Calculated properties

compound, symmetry, system, theory, remark, result
amorphous In-Ga oxide (In:Ga = 1:5), -, "O atom (bonded to 1 In and 2 Ga; 3.48 Å from the defect) at an O vacancy (charge +2; the missing O was bonded to 3 Ga; nearest metals Ga at 1.7 Å, Ga at 2.1 Å, Ga at 2.2 Å, Ga at 2.5 Å and Ga at 3.3 Å)", HSE06 on r2SCAN geometries, such values missed their lab check; a learned potential made the glass, ¹⁷O C_Q 5.62 MHz
a 5-atom Cu cluster on α-cristobalite SiO2(101) with 4.9 single silanols per nm², -, "lowest form found, unreacted with the surface", r2SCAN+rVV10, this method missed its lab check; may include a change of the surface itself; the intact adatom is only metastable; the flat form isn't level, "energy per atom to break the cluster up completely into isolated adatoms on the surface 1.45 eV; binding energy of one atom to the rest of the adsorbed cluster, relative to an isolated adatom (positive if bound) 1.77 eV"
reaction Rh(CH2CHCHCH2)(Cp)* → Rh(cyclo[CCHCHCHCH])(CH2CHCHCH2)* + H* on Rh(111) precovered with 12.7 H per nm², -, supercell area of 1.57 nm², optB88-vdW//rev-vdW-DF2, "the same calculation in rev-vdW-DF2 missed its lab check on clean surfaces' barriers; the barrier may be too high, as the path starts above the reactants' lowest state", "E_TS relative to the gas-phase reactant -0.57 eV; ΔΔE_TS (covered − clean, each vs. gas phase) 1.66 eV"
amorphous Si3N4 bearing fluorine and NH in a rearranged geometry, -, "one impact of a neutral 50 eV Ar atom, impact at θ_i = 30°, aimed 0.63 Å off N lying 1.0 Å below the top and 1.27 Å off H lying 0.8 Å below the top, slab held at 0 K, depths counted downward from the highest host atom, negative above it", r2SCAN molecular dynamics, "one trajectory, not a mean; a learned potential made the glass", slab KE at t = 24.2 fs 6.42 eV; slab KE at t = 28 fs 17.09 eV; slab KE at t = 51.1 fs 23.67 eV; slab KE at t = 89.9 fs 15.69 eV; slab KE at t = 110.1 fs 14.03 eV; slab KE at t = 146.5 fs 13.11 eV
monoclinic ZrO2, -, "fluorine-silicon pair (F(O)–Si(Zr)), charge 0, spin 1/2, on the O site with 4 Zr at a mean 2.21 Å, about C1 symmetry, nucleus: O with 1 Si at 1.66 Å and 2 Zr at 2.13 to 2.22 Å, 1.66 Å from the atom with the most spin", r2SCAN on HSE06 geometries, this charge is never the stable one, electric quadrupole interaction constant eQV_zz/h of O-17 -3.05 MHz; Voronoi atomic spin population ρ 0.051 electrons
acid hydrolysis of the Sc–O bond in the Sc2O3 cluster model Sc(OH)2(H2O)-OSc(OH)2(H2O) by aqueous H3O⁺, -, hydrolysis in 1 M etchant with 3 extra explicit solvent waters, PBE0-D3(BJ)/SMD//B3LYP-D4, "this method missed its lab check; the metal has fewer neighbors than in many solids, so may react far more easily than its film; the metal may hold too few waters; ωB97M-V's barriers on metals are below measured ones; forms with a further bridge, which can be much lower, were left out", "free energy of activation ΔG_act (25 °C, max. rise from reactants or any prior minimum) 40.9 kJ/mol; log10 of the Eyring rate constant per bond (s⁻¹) at 25 °C and 1 M etchant 5.6"
MoO2Cl adsorbate on Si-terminated Mo3Si(110) bearing 11.8 O atoms nm⁻², -, supercell area of 1.35 nm², optB88-vdW//rev-vdW-DF2, "the same calculation in rev-vdW-DF2 missed its lab check on clean surfaces; the surface itself rearranges; the layer rearranges into a higher form than its reference, and a lower one may exist; the layer has a lower arrangement that the search missed", energy of adsorption (negative = exothermic) -3.81 eV
the aqueous cleavage of the Si-O bond of Si(OSiH3)(OH)2-OSiH3 (a cluster model of SiO2) by F⁻, -, "4 further explicit waters, etchant at 1 mol/L, associative path", B3LYP-D4/C-PCM, this method missed its lab check, Gibbs free energy increase at 25 °C between the two points that define the ωB97M-V barrier 70.3 kJ/mol
aqueous Si–Si bond cleavage in Si(SiH3)3-SiH3 (a cluster model of silicon) by H2O with the assistance of NH3, -, "associative attack at 1 molar etchant, with 3 more water molecules included explicitly", ωB97M-V/C-PCM//B3LYP-D4, this method missed its lab check; the change with temperature is unreliable, log10 of the Eyring rate constant per bond (s⁻¹) at 80 °C and 1 M etchant -5.3
"hydroxylated monoclinic HfO2(-111), with 2.3 terminal OH and 2.3 bridging OH per nm²", -, "reaction O-H* + O-SiCl3* → (O)2SiCl2* + HCl (later ligand exchange; following O-H* + SiCl4 → O-SiCl3* + HCl; the grafted Si is bonded to two O of the surface), 1.31 nm² cell", transition-state theory on rev-vdW-DF2//r2SCAN+rVV10, r2SCAN+rVV10 missed its lab check on barriers; other bonds change too; the forward barrier counts from a state in which a bond has already changed; the products lie above the transition state; the saddle may be that of another motion, log10 of k in s⁻¹ for the step from an intermediate over the barrier at 100 °C -0.7; log10 of k in s⁻¹ for the step from an intermediate over the barrier at 200 °C 2.4; log10 of k in s⁻¹ for the step from an intermediate over the barrier at 300 °C 4.4; log10 of k in s⁻¹ for the step from an intermediate over the barrier at 400 °C 5.8
wurtzite AlN, -, "carbon-hafnium pair (C(N)–Hf(Al)), charge +1, spin 1/2, about C3v symmetry, nucleus: Hf with 3 N at 2.02 to 2.03 Å and 1 C at 2.09 Å, part of the defect, 2.09 Å from the atom with the most spin", r2SCAN on HSE06 geometries, the isotropic part lacks core polarization, A_iso(¹⁷⁷Hf) 355 MHz; dipolar ¹⁷⁷Hf hyperfine coupling constant T (A∥ = a_iso + 2T) 21.7 MHz
Mg3CdTe4, P-43m, "iron on the magnesium site (Fe(Mg)), ordered compound, μ_i set to the pure elements", rev-vdW-DF2 with HSE06 band edges, not checked against measurements, formation energy for E_F in the middle of the band gap 2.62 eV; equilibrium charge state for a mid-gap Fermi level 0.00 e
zircon-type HfSiO4, -, "scandium on the hafnium site (Sc(Hf)), charge +1, spin 1, about C1 symmetry, nucleus: Si with 4 O at 1.60 to 1.67 Å, 3.28 Å from the atom with the most spin", DD-PBE0 on HSE06 geometries, "a lower, rearranged state exists", Voronoi atomic spin population ρ -0.010 electrons
clean anatase TiO2(101), -, "surface Ti atom (bonded to 5 O and H; 0.8 Å below the adsorbate-free surface's top heavy atom) beside intact adsorbed SiHMe3, adsorbed at a surface density of 0.86 × 10¹⁴ per cm²", HSE06 ΔSCF on r2SCAN+rVV10 geometries, "its lab check passed, but had no case like this; less sure for a transition metal in a compound", XPS chemical shift of Ti 2p3/2 from the substrate component -0.17 eV
Ir_Ta substitutional defect in amorphous Ta50N32O18, -, avg. over sites, r2SCAN, not checked against measurements; a learned potential made the glass; only 2 sites gave a value; sites were chosen for an easy hop of the host's atom, attractive interaction energy with a neighbouring Ta vacancy (negative if repulsive) -0.26 eV
the gas-phase reaction SiH3(Me-amd) → SiH3 + Me-amd, -, "Me-amd: N,N'-dimethylacetamidinato", a collision-limit estimate on CCSD(T)//PBE0-D3(BJ), not checked against measurements; the program warned about an electronic state, log10 of an upper bound on the high-pressure rate constant in s⁻¹ at 200 °C -23.4; log10 of an upper bound on the high-pressure rate constant in s⁻¹ at 300 °C -16.0; log10 of an upper bound on the high-pressure rate constant in s⁻¹ at 400 °C -10.8